The initial uptake of MoCl5 after the inhibitor bis(dimethylamino)dimethylsilane (100 Pa; a full layer wherever it stays) on bare Cu(111) surface relative to amorphous SiO2 with 4.1 OH nm⁻² (p_precursor = 10 Pa) was studied in transition-state theory on optB88-vdW//r²SCAN+rVV10 (no better than guessing on published processes) (remark: r2SCAN+rVV10 missed its lab check on sticking probabilities; first steps on ideal surfaces, not a film's selectivity; one patch of a glass that a learned potential made; the slab has a lower form; this approach missed its lab check on selectivity), where its log10(R_Cu(111)/R_SiO2) for uptake at 250 °C equals 6.6.